Calculations on vacancy-mediated vanadium diffusion in ruthenium aluminide (RuAl) (Pm-3m, #221) (V substituting for Ru together with an Ru vacancy as the initial state, whose lowest-energy solute-vacancy complex places V on an Al site) with RPBE on r2SCAN geometries (remark: the same calculation in r2SCAN missed its lab check; an upper bound) yield an activation energy of diffusion at a fixed vacancy concentration of 1.51 eV.

With DFT-r2SCAN, we obtain for vacancy-mediated Mg diffusion in hafnium mononitride (HfN) (Fm-3m, #225) (replacing hafnium, with a hafnium-site vacancy as its partner) (remark: this method missed its lab check) an activation energy of diffusion at a fixed vacancy concentration of 4.42 eV.

With optB86b-vdW on r2SCAN geometries, we obtain for Hf migration by the vacancy mechanism in VN (P-6m2) (on V's site, paired with a vacancy of V) (remark: the same calculation in r2SCAN missed its lab check; a structure wasn't relaxed in its final electronic state) an activation energy of diffusion at a fixed vacancy concentration of 1.98 eV.

With optB86b-vdW on r2SCAN geometries, we obtain for Ag migration by the vacancy mechanism in MoP (P-6m2) (on P's site, paired with a vacancy of P) (remark: the same calculation in r2SCAN missed its lab check) an activation energy of diffusion at a fixed vacancy concentration of 1.73 eV.

With PBEsol on r2SCAN geometries, we obtain for vacancy-mediated Rh diffusion in pentatitanium trisilicide (Ti5Si3) (P63/mcm, #193) (replacing titanium, with a titanium-site vacancy as its partner) (remark: the same calculation in r2SCAN missed its lab check) an activation energy of diffusion at a fixed vacancy concentration of 2.60 eV.

With PBEsol on r2SCAN geometries, we obtain for vacancy-mediated Na diffusion in titanium silicocarbide (Ti3SiC2) (P63/mmc, #194) (replacing silicon, with a silicon-site vacancy as its partner) (remark: the same calculation in r2SCAN missed its lab check) an activation energy of diffusion at a fixed vacancy concentration of 0.97 eV.

With PBEsol on r2SCAN geometries, we obtain for vacancy-mediated In diffusion in tantalum hemicarbide (Ta2C) (P-3m1, #164) (replacing tantalum, with a tantalum-site vacancy as its partner) (remark: the same calculation in r2SCAN missed its lab check) an activation energy of diffusion at a fixed vacancy concentration of 2.97 eV.

Calculations on vacancy-mediated Sb diffusion in titanium trialuminide (TiAl3) (I4/mmm, #139) (replacing aluminum, with an aluminum-site vacancy as its partner) with optB86b-vdW on r2SCAN geometries (remark: the same calculation in r2SCAN missed its lab check; an upper bound) yield an activation energy of diffusion at a fixed vacancy concentration of 0.48 eV.

With optB86b-vdW on r2SCAN geometries, we obtain for vacancy-mediated La diffusion in titanium disilicide (TiSi2) (Cmcm, #63) (on the Si site, paired with a V_Si, axes a < c < b) (remark: the same calculation in r2SCAN missed its lab check) an activation energy of diffusion at a fixed vacancy concentration of -0.09 eV.

With RPBE on r2SCAN geometries, we obtain for vacancy-mediated Ta diffusion in divanadium nitride (V2N) (P-31m, #162) (occupying the V lattice site, associated with a missing V atom) (remark: the same calculation in r2SCAN missed its lab check) an activation energy of diffusion at a fixed vacancy concentration of 2.48 eV.

Calculations on Pt migration by the vacancy mechanism in IrO2 (P42/mnm) (on Ir's site, paired with a vacancy of Ir) with DFT-r2SCAN (remark: this method missed its lab check; a structure wasn't relaxed in its final electronic state) yield an activation energy of diffusion at a fixed vacancy concentration of 4.82 eV.

With optB86b-vdW on r2SCAN geometries, we obtain for vacancy-mediated Mn diffusion in rhodium silicide (RhSi) (Pnma, #62) (substitutional on the Rh site, paired with a Rh vacancy, b < a < c setting) (remark: the same calculation in r2SCAN missed its lab check; an upper bound) an activation energy of diffusion at a fixed vacancy concentration of 2.55 eV.